DFT results

Crystal	Symmetry	Method	Atomic volume [Å3/atom]
AgAl₂S₄	P4̄2m	N12	21.4
ThRhAs	P4̄3m	r2SCAN meta-GGA	22.6
Ca₂Pt₂Zn	Immm	r2SCAN meta-GGA	20.9
Ca₂MgCu₄Ga₃	P4̄m2	r2SCAN meta-GGA	18.1